Calculated properties

crystal	theory	remark	dissociation enthalpy (T = 298 K) [kJ mol⁻¹]
gas-phase reaction [Sb(OtBu)3]2 → 2 Sb(OtBu)3	r2SCAN-D4//PBE0-D3(BJ)	not checked against measurements; the dimer is a loose pair	33.2
the gas-phase reaction [W(OEt)5]2 → 2 W(OEt)5	r2SCAN-D4//PBE0-D3(BJ)	not checked against measurements; a ground state's spin is unsure	153.0